r2SCAN-L gives ordered Ga0.8In0.2Sb (#44) an average volume per atom of 30.2 Å³/atom.

HSE06 gives Heusler TiPd2Sn (#225) (remark: without LO-TO splitting) a top zone-centre optical mode of 189 cm^-1.

PBEsol predicts that RbCaH2F (#123) (ε = +1.6% along [100], all other strain components zero) has an E_strained − E_unstrained of 0.771 meV per atom and an applied uniaxial stress (σ > 0 for tension) of 0.854 GPa.

rVV10 gives TiPtS4 (P-3m1) (remark: without LO-TO splitting) a top zone-centre optical mode of 337 cm^-1.

WC gives IrB (#63) a density of electronic states g(E) within roughly 0.2 eV on either side of the Fermi level of 0.119 states/eV per atom.

PBEsol gives YRh2NiB (#123) a C33 of 325.5 GPa, a C44 of 64.50 GPa, a polycrystalline Poisson's ratio ν (Hill average) of 0.305, a polycrystalline longitudinal sound velocity of 5.870 km/s, a speed of sound (shear waves, polycrystal) of 3.110 km/s and a θD^el of 433.1 K.

HISS+SOC gives InSiTe3 (#162) a calculated Eg^dir of 1.321 eV.

PBEsol gives Ca5B3O9F (Cm) (at 2 GPa) (remark: without LO-TO splitting) a top zone-centre optical mode of 1338 cm^-1.

rVV10 gives ordered InSe2.5S0.5 (#1) (+2% axial strain in the [001] direction) an average volume per atom of 29.0 Å³/atom.

PBEsol gives Ba2Al (#139) an average volume per atom of 41.2 Å³/atom.

PET-OMAD-S+D3(BJ) (machine-learned potential) predicts that ordered AlSe0.75S0.25 (#8) has an average volume per atom of 22.6 Å³/atom.

PBEsol gives ordered Ga0.8Al0.2N (#119) a frequency of the lowest Γ-point optical mode (negative values denote imaginary frequencies) of 128.2 cm^-1, an isotropic average of the lattice thermal conductivity tensor at 300 K of 108.6 W/(m K), a 300 K lattice thermal conductivity (LTC) transverse to the c axis of 125.5 W/(m K) and an average lattice thermal conductivity of the isotopically pure crystal at 300 K of 121.7 W/(m K).